Computed values

ordered Hf₀.₇₅Zr₀.₂₅Ru (space group Pmmm, no. 47), neutral hydrogen interstitial (Hᵢ), periodic cell with 32 atoms; HSE06; DOS near E_F (about ±0.4 eV): 0.213 states/eV per atom
ZrTa₂NbN₄ (space group P4mm, no. 99), (110) face, film 11.0 angstroms in thickness; TM (remark: doubtful); DOS near E_F (about ±0.2 eV): 0.336 states/eV per atom